Simulation summary

trigonal SrPbMgH6 (space group P3m1)
functional: hybrid DFT (HSE06)
computed direct band gap: 3.032 eV
median energy of optical excitations: 5.384 eV

tetragonal Bi2Sb4O8BrCl (space group I4/mmm), using the In2Sb4O8BrCl cell parameters
functional: GW (G0W0@HSE06)
computed direct band gap: 2.813 eV